{"formula": "adsorbed H₂ on Co/Si-terminated CoSi₂(110)", "xc": "rev-vdW-DF2", "adsorption-induced change in zero-point energy [eV]": 0.12, "Bader charge on the adsorbate (net) [e]": -0.04, "work function change upon adsorption at one adsorbate per 1.21 nm² [eV]": -0.17, "highest-frequency harmonic mode of the adsorbate [cm^-1]": 2797}
{"formula": "Cu(111) (clean surface)", "case": "tetraisopropoxohafnium adsorbed on a full inhibitor layer of acetylacetone (enol) (bound by Hacac → C5H7O2* + ½ H2; 2.7 per nm²), slab cell with a surface area of 1.48 nm²", "xc": "r²SCAN+rVV10", "remark": "not checked against measurements; the inhibitors move aside, over an unknown barrier", "adsorption energy for molecular (undissociated) adsorption, negative if favorable [eV]": -0.99}
{"formula": "clean (1̄11) face of ZrO₂ in the monoclinic phase", "case": "surface O atom (bonded to 2 Zr, and to C of the adsorbate; 0.1 Å above the adsorbate-free surface's top heavy atom) beside intact adsorbed hexafluoroacetylacetone (enol), adsorbed at a surface density of 0.75 × 10¹⁴ per cm²", "xc": "HSE06 ΔSCF on r²SCAN+rVV10 geometries", "remark": "its lab check passed, but had no case like this; at best metastable, as a reacted form is lower", "O 1s core-electron binding energy (CEBE) from the adsorbate-free substrate's vacuum level on a scale anchored to one measured line [eV]": 536.62, "O 1s BE shift from the substrate signal [eV]": 1.44}
{"formula": "amorphous Al2O3 with 7.2 F per nm²", "case": "Si atom (bonded to 3 C and Cl) of intact adsorbed SiMe3Cl, coverage 0.90 per nm²", "xc": "PBEsol ΔSCF on r²SCAN+rVV10 geometries", "remark": "its lab check passed, but had no case like this; one small patch, and a learned potential made the glass; the surface is metastable, as it has a lower form", "Si 2p3/2 core-electron binding energy (CEBE) from the adsorbate-free substrate's vacuum level on a scale anchored to one measured line [eV]": 107.57}
{"formula": "gas-phase reaction Cu(acac)2 + HF → CuF(acac) + Hacac", "case": "acac: acetylacetonato", "xc": "r²SCAN-D4//PBE0-D3(BJ)", "remark": "not checked against measurements", "heat of reaction at 298 K (ΔH, negative if exothermic) [kJ mol⁻¹]": 72.8}
{"formula": "amorphous InGaZnO4 of low density (5.24 g/cm³)", "case": "O atom (bonded to 3 Zn; 3.44 Å from the defect) at an O vacancy (charge +2; the missing O was bonded to 1 In, 1 Ga and 1 Zn; nearest metals In at 1.8 Å, Zn at 2.1 Å, Ga at 2.5 Å, Zn at 2.8 Å and Zn at 3.1 Å)", "xc": "HSE06 on r²SCAN geometries", "remark": "such values missed their lab check; a learned potential made the glass; includes a lasting rearrangement of the glass", "¹⁷O C_Q [MHz]": 5.18}
{"formula": "MgF2(110)", "case": "reaction Mg* + 2 F* + DME(g) → Mg vacancy + MgF2(DME)(g) (DME = 1,2-dimethoxyethane) at a top Mg atom (originally bonded to 5 F), 1.58 nm² cell", "xc": "RPBE//r²SCAN+rVV10", "remark": "not checked against measurements", "overall ΔE per removed atom [eV]": 3.18}
{"formula": "bare TiN(100) surface", "case": "reaction Mo(NtBu)2(NMe2)2 → Mo(NtBu)2(NMe2)* + NMe2* (Mo(NtBu)2(NMe2)2 = bis(tert-butylimido)bis(dimethylamido)molybdenum) at a full inhibitor layer of bis(dimethylamino)dimethylsilane (bound by SiMe2(NMe2)2 → SiC4H12N* + C2H6N*; 1.1 per nm²), 1.78 nm² periodic slab, gas held at 10 Pa", "xc": "transition-state theory on optB88-vdW//r²SCAN+rVV10", "remark": "not checked against measurements; a product has no bond to the surface, and might desorb; with estimated vibrations", "log10 kr (reverse reaction, kr in s⁻¹) at 250 °C": 5.3}
{"formula": "α-cristobalite SiO2(101) with 4.9 single silanols per nm²", "case": "C atom (in C16H41HfN4; bonded to 3 H and C; 3.0 Å above the adsorbate-free surface's top heavy atom; one of 7 alike) of reacted Hf(NEt2)4 (turned into C16H41HfN4 (with H from the slab, on O)), coverage 0.61 per nm²", "xc": "HSE06 ΔSCF on r²SCAN+rVV10 geometries", "remark": "not checked against measurements; other products may be lower", "core-level C 1s binding-energy shift (relative to C bonded to 3 H and C in gaseous Hf(NEt2)4) [eV]": -0.20}
{"formula": "bond-breaking step NH₃* → NH₂* + hydrogen adatom on molybdenum (110) with a preadsorbed (CH₃)₃CN density of 1.7 nm⁻²", "case": "lateral cell area: 1.75 nm²", "xc": "r²SCAN+rVV10//rev-vdW-DF2", "remark": "the same calculation in rev-vdW-DF2 missed its lab check on clean surfaces' barriers", "Ea from the adsorbed reactant [eV]": 0.68, "reverse activation energy relative to the separately adsorbed products [eV]": 1.78}
{"formula": "transfer of Ir₄F₂₀ from the crystal to the gas phase", "case": "hypothetical molecular crystal built by substitution into the Rh analogue's structure, P21/c, 2 f.u. per primitive cell", "xc": "r²SCAN-D4//rev-vdW-DF2", "remark": "the same calculation in rev-vdW-DF2 missed its lab check on differences between like compounds", "energy of sublimation in the static-lattice approximation [kJ mol⁻¹]": 129.1, "sublimation enthalpy ΔH_sub at 298 K [kJ mol⁻¹]": 124.2, "change in D4 dispersion energy on sublimation (static, gas minus crystal) [kJ mol⁻¹]": 68.5}
{"formula": "clean Si(001)-2×1 with its top two layers of Ge", "case": "reaction PH3(g) → PH2* + H* (dissociative adsorption) at the two atoms of one dimer (bare Ge and bare Ge), lateral cell area of 2.36 nm²", "xc": "transition-state theory on RPBE//r²SCAN+rVV10", "remark": "r2SCAN+rVV10 missed its lab check on barriers", "log10 of the rate in s⁻¹ per unoccupied site for gas-phase reactant at 1 Torr crossing the barrier at 400 °C": -2.2, "log10 of the rate in s⁻¹ per unoccupied site for gas-phase reactant at 1 Torr crossing the barrier at 600 °C": -1.1, "log10 of the rate in s⁻¹ per unoccupied site for gas-phase reactant at 1 Torr crossing the barrier at 800 °C": -0.4, "log10 of the rate in s⁻¹ per unoccupied site for gas-phase reactant at 1 Torr crossing the barrier at 1000 °C": 0.1, "log10(k/s⁻¹) from the adsorbed state at 400 °C": 5.8, "log10(k/s⁻¹) from the adsorbed state at 600 °C": 7.3}
{"formula": "1T-HfS2", "sg": "P-3m1", "case": "As on Hf's site", "xc": "r²SCAN+rVV10 with HSE06 band edges", "remark": "a further charge may be stable; this method missed its lab check", "most positive stable charge [e]": 0.00, "minimum stable charge q_min [e]": -1}
{"formula": "C", "sg": "Fd3̄m", "case": "chlorine substitutional (Cl_{C}), charge -1, spin 1, about C2v symmetry, nucleus: C with 4 C at 1.53 to 1.56 Å, 2.56 Å from the atom with the most spin, mean of 4 alike", "xc": "r²SCAN on HSE06 geometries", "N↑ − N↓ in the atom's Voronoi cell [electrons]": 0.012}
{"formula": "dissociation of an isolated SiOCl₂ molecule into SiCl₂ and O⁻ upon capture of a free electron", "xc": "B2GP-PLYP-D3(BJ)//ωB97X-D3(BJ)", "remark": "not checked against measurements", "thermochemical threshold at 0 K [eV]": 4.09}
{"formula": "Pd₅Ba", "sg": "P6/mmm", "case": "crystal structure from r2SCAN", "xc": "DFT (r2SCAN)", "ρ₀λ product along a (constant mean free path approximation) [×10⁻¹⁶ Ω m²]": 14.3, "c-axis ρ₀λ figure of merit in the constant-mean-free-path approximation [×10⁻¹⁶ Ω m²]": 8.03, "ρλ product (constant mean free path, from the direction-averaged conductivity) [×10⁻¹⁶ Ω m²]": 11.3}
{"formula": "Ge dangling bond, two Ge and one Si backbonds, near the SiO₂/Si₀.₂₅Ge₀.₇₅(001) interface with relaxed Si₀.₂₅Ge₀.₇₅", "case": "0.5 Å into the Si0.25Ge0.75 from interface 2, total charge 0, reaction: Ge• + H2 → Ge-H + H", "xc": "hybrid DFT (HSE06)", "remark": "one path at one site in one model; the released atom ends up bonded, not free; more than one step, with one saddle converged; this method missed its lab check", "forward barrier height [eV]": 1.44}
{"formula": "NH₃-assisted hydrolysis of the Si-Cl bond of Si(SiH₃)₃-Cl (cluster model of halogen-etched Si) in water", "case": "plus 3 explicit H2O, etchant conc. 1 M, proceeding associatively", "xc": "ωB97M-V/SMD//B3LYP-D4", "remark": "this method missed its lab check", "complexation free energy at 25 °C (reactant complex minus separated reactants) [kJ mol⁻¹]": 23.1, "ΔGIM relative to the sum of the isolated reactants (adduct intermediate, T = 25 °C) [kJ mol⁻¹]": 19.9, "product-complex free energy at 25 °C, referenced to the free reactants [kJ mol⁻¹]": -39.7}
{"formula": "an extra La atom in amorphous Si3N4", "case": "charge +3, Fermi level at mid-gap, mean over cells' lowest sites", "xc": "r²SCAN+rVV10 on r²SCAN geometries", "remark": "not checked against measurements; a learned potential made the glass; the guest binds to a flaw of the glass in some cells", "heat of solution relative to bulk La [eV]": -0.89, "E_sol (ref. free La atom) [eV]": -5.10}
{"formula": "monoclinic P21/c Hf₀.₅Zr₀.₅O₂ with 18.8% cation-site Ga doping and 4.69% of O sites vacant for charge compensation", "case": "fully relaxed Hf₁₃Zr₁₃Ga₆O₆₁ supercell, one special quasi-random structure", "xc": "DFT (PBEsol)", "remark": "the cell is held, and may deform if free", "εr^S (static, mean)": 18.5, "minimum principal value of the static relative permittivity tensor at fixed strain": 16.8, "ε2^S (static, ε1^S ≤ ε2^S ≤ ε3^S, principal values)": 18.9, "highest principal static k value at fixed strain": 19.8}
{"formula": "(110)-cut slab of B1-MgO (Fm-3m) with 10 cationic layers and vacuum on both sides", "case": "2 adsorbed HF per face in a 2×2 cell (50 Å²)", "xc": "LDA on r²SCAN+rVV10 geometries", "remark": "not checked against measurements; sensitive to the arrangement of H", "unsigned vacuum potential jump ΔV_vac between opposite faces [eV]": 0.00}
{"formula": "Si(100)-(2×1):H with one H on each dimer atom", "case": "etch step (*Si)2(*SiH)SiH + HBr(g) → (*Si)2(*SiH)SiBr + H2(g) (HBr replacing H), A = 1.18 nm² per surface cell", "xc": "r²SCAN+rVV10", "ΔE_ZPE for the barrier measured from the adsorbed state [eV]": -0.02, "ZPE correction to ETS (referenced to separated reactants) [eV]": 0.01, "zero-point correction to the adsorption energy before reaction [eV]": 0.02, "ZPE(separated products) − ZPE(separated reactants) [eV]": -0.07}
{"formula": "layered hexagonal (held flat) AlN with Lu on 16.7% of the cation sites", "case": "stress-free, one quasi-random Al40Lu8N48 cell", "xc": "r²SCAN+rVV10", "Q_Bader(Al), mean [e]": 2.51, "Q_Bader(Lu), mean [e]": 1.93, "Q_Bader(N), mean [e]": -2.42}
{"formula": "monoclinic HfO2", "sg": "P21/c", "case": "Si on Hf's site next to Ta on Hf's site, charge +1, C1 symmetry, local vibrational mode: the highest of 2, mainly a stretch of O-Si", "xc": "PBEsol at r²SCAN's lattice", "remark": "its lab check passed, but had no case like this", "harmonic vibrational frequency [cm^-1]": 914}
{"formula": "aqueous cleavage of the Si-O bond of SiF3-OGe(OH)3 (a cluster model of SiGe's oxide) by water (helped by H3PO4)", "case": "plus 3 explicit H2O, etchant conc. 1 M, proceeding associatively", "xc": "r²SCAN-D4/SMD//B3LYP-D4", "remark": "this method missed its lab check", "complexation free energy at 25 °C (reactant complex minus separated reactants) [kJ mol⁻¹]": 18.9, "free energy of the Si–O bond-forming transition state TS1 relative to the isolated reactants at 25 °C [kJ mol⁻¹]": 25.4, "free-energy difference at 25 °C (first intermediate, an adduct, minus separated reactants) [kJ mol⁻¹]": -6.7, "ΔG_TS2 relative to the free reactants (Si-O bond forming, T = 25 °C) [kJ mol⁻¹]": 25.6, "Gibbs energy ΔG of the 2nd intermediate (addition complex) relative to the infinitely separated reactants at 25 °C [kJ mol⁻¹]": 11.8, "ΔG(TS3, Si–O cleavage + H transfer) vs. separated reactants at 25 °C [kJ mol⁻¹]": 35.2}
{"formula": "the reaction CH3NC(CH2)NCH2* → CH3NC(CH2)NCH* + H* on Ru(10-11)", "xc": "rev-vdW-DF2", "remark": "this method missed its lab check", "Ea from the adsorbed reactant [eV]": 0.47}
{"formula": "reaction NH₂OH(g) → HONH(g) + H(g)", "case": "parent molecule: hydroxylamine", "xc": "CCSD(T)//ωB97X-D3(BJ)", "remark": "not checked against measurements", "ΔE_diss(0 K) [eV]": 3.58}
{"formula": "the gas-phase dissociation [AlBr3]2 → AlBr3 + AlBr3", "xc": "CCSD(T)//ωB97X-D3(BJ)", "remark": "not checked against measurements", "ΔE_diss(0 K) [eV]": 1.17}
{"formula": "dangling bond on an N atom bonded to three Ga, near Si₃N₄/polar-GaN interfaces", "case": "0.9 Å into the GaN from interface 2, the N face, (000-1), of GaN against Si3N4, total charge 0, reaction: N• + H2 → N-H + H", "xc": "HISS + transition-state theory with a kT/h prefactor", "remark": "one path at one site in one model; the released atom ends up bonded, not free; an end point may not be fully relaxed; more than one step, with one saddle converged; not checked against measurements", "log10 of the ZPE-corrected forward rate constant in s⁻¹ at 125 °C": 9.3, "log10 of the ZPE-corrected forward rate constant in s⁻¹ at 400 °C": 11.0}
{"formula": "anion-substituted WZ ZnO ([Se] = 8.33% of anions)", "case": "unstrained Zn₄₈O₄₄Se₄ supercell", "xc": "DFT (PBEsol)", "remark": "not checked against measurements", "κ⊥ (static, perpendicular to c, fixed strain)": 10.64, "static k value along c at fixed strain": 12.00}
{"formula": "ZrO₂ in the polar orthorhombic Pca2_1 structure with Ga replacing 3.12% and Sc replacing 3.12% of the cations, charge-balanced by vacancies on 1.56% of the O sites", "case": "unstressed, one Zr₃₀GaScO₆₃ special quasi-random structure, single-domain, long axis labelled 1, positive 3 along the polarization relative to the fluorite parent phase", "xc": "DFT-LDA", "remark": "not checked against measurements", "piezoelectric tensor component d33 [pm/V]": -2.8, "piezoelectric tensor component d31 [pm/V]": 0.5, "piezoelectric tensor component d32 [pm/V]": -3.3, "piezoelectric tensor component d15 [pm/V]": -1.4, "piezoelectric tensor component d24 [pm/V]": 11.6, "piezoelectric strain coefficient d33,f of a laterally clamped film, along c [pm/V]": -3.81}
{"formula": "(0001) face of 4H-SiC with a single hydrogen atom on every outermost silicon", "case": "reaction Mo(CO)6 → Mo(CO)5* + CO, slab cell with a surface area of 0.98 nm²", "xc": "HSE06-D3(BJ)//r²SCAN+rVV10", "remark": "not checked against measurements; on the hexagonally stacked one of this polytype's two terraces", "E(adsorbed products) − E(separated reactants) [eV]": 0.43, "ΔEr for non-interacting reactants going to non-interacting products [eV]": 0.62, "energy of desorption of the volatile product [eV]": 0.19}